Simulation summary

Compound & System & Functional & Remark & Quadrupole coupling C_Q of ²H [MHz] & Field-gradient asymmetry η \\
\hline
amorphous indium gallium oxide with an atomic In:Ga ratio of 1:2 & H atom (of a hydroxyl; nearest O at 0.994 and 1.68 Å; its O has Ga at 1.86 Å (which has 4 O), Ga at 1.88 Å (5 O)) at interstitial H (charge +1; as a hydroxyl; nearest metals Ga at 2.5 Å, Ga at 2.6 Å, Ga at 2.8 Å, Ga at 2.9 Å and In at 3.1 Å) & HSE06 on r2SCAN geometries & such values missed their lab check, which had only other elements; a learned potential made the glass; includes a lasting rearrangement of the glass & 0.205 & 0.08 \\
amorphous gallium zinc oxide with an atomic Ga:Zn ratio of 1:5 & H atom (of a hydroxyl; nearest O at 0.993 and 1.83 Å; its O has Ga at 1.93 Å (which has 4 O), Zn at 2.13 Å (4 O), Zn at 2.19 Å (4 O)) at interstitial H (charge +1; as a hydroxyl; nearest metals Zn at 2.4 Å, Ga at 2.5 Å, Zn at 2.6 Å, Ga at 2.6 Å and Zn at 2.8 Å) & HSE06 on r2SCAN geometries & such values missed their lab check, which had only other elements; a learned potential made the glass & 0.216 & 0.03 \\